Computed values

A neutral bismuth-on-palladium antisite (BiPd) in SrPd4Bi2 (#140) (28-atom simulation cell) was studied in r2SCAN, where its density of states N(E) averaged over approximately E_F ± 0.4 eV equals 0.466 states/eV per atom. SrCo2Ga3 (#63) was studied in r2SCAN+rVV10, where its density of states N(E) averaged over approximately E_F ± 0.4 eV equals 0.692 states/eV per atom. MgZr3N (Pm-3m) was studied in r2SCAN+SOC, where its density of states N(E) averaged over approximately E_F ± 0.4 eV equals 0.514 states/eV per atom. Within r2SCAN, aluminum-site bismuth in P-Ti3AlC (1 in every 8 substituted) is found to have a density of states N(E) averaged over approximately E_F ± 0.4 eV of 0.722 states/eV per atom. Phosphorus replacing sulfur (PS) (4-fold site) in tin monosulfide (SnS) (#38) (substitution level 1/12) was studied in LDA, where its density of states N(E) averaged over approximately E_F ± 0.4 eV equals 0.258 states/eV per atom. Within PBEsol, Ta substituting for Nb in NbW6Mo (P4/mmm) (1 in 4) is found to have a density of states N(E) averaged over approximately E_F ± 0.4 eV of 0.433 states/eV per atom. Within HSE06, Pd4PtAg3 (#6) is found to have a density of states N(E) averaged over approximately E_F ± 0.4 eV of 0.550 states/eV per atom. Zirconium replacing hafnium (ZrHf) in Hf2FeIr (#225) (substitution level 1/16) was studied in PBEsol, where its density of states N(E) averaged over approximately E_F ± 0.4 eV equals 0.572 states/eV per atom, its spin polarization ratio near the Fermi energy equals 38.13 %, its M_tot per cell equals 7.386 μ_B and its maximum site-projected spin moment equals 1.278 μ_B. K3ScTa2O9 (P-3m1) was studied in r2SCAN+SOC, where its density of states N(E) averaged over approximately E_F ± 0.4 eV equals 0.563 states/eV per atom. Within HSEsol, zirconium replacing iridium (ZrIr) in A15 Nb3Ir (substitution level 1/8) is found to have a density of states N(E) averaged over approximately E_F ± 0.4 eV of 0.550 states/eV per atom. B2 PdCu was studied in r2SCAN, where its density of states N(E) averaged over approximately E_F ± 0.4 eV equals 1.037 states/eV per atom. A neutral titanium-on-molybdenum antisite (TiMo) (site 2 of 3) in TiMo7 (#166) (32-atom simulation cell) was studied in HSE06, where its density of states N(E) averaged over approximately E_F ± 0.4 eV equals 0.456 states/eV per atom. A neutral vacant copper site (VCu) in SrCu4As2 (#136) (28-atom simulation cell) was studied in r2SCAN, where its density of states N(E) averaged over approximately E_F ± 0.4 eV equals 0.236 states/eV per atom. Sulfur replacing selenium (SSe) (site 3 of 4) in TaMo3Se8 (#25) (substitution level 1/16) was studied in r2SCAN+D3(BJ) (remark: doubtful: the cells may differ in a second way, such as a distortion that only some of them made, so their differences needn't come from the stated change), where its density of states N(E) averaged over approximately E_F ± 0.4 eV equals 0.248 states/eV per atom. CaGe2P2 (#166) was studied in rVV10, where its density of states N(E) averaged over approximately E_F ± 0.4 eV equals 0.107 states/eV per atom. L12 Ni3In was studied in rev-vdW-DF2+SOC, where its density of states N(E) averaged over approximately E_F ± 0.4 eV equals 1.156 states/eV per atom, its maximum site-projected spin moment equals 0.236 μ_B and its max. abs. orbital moment on a single atom equals 0.018 μ_B.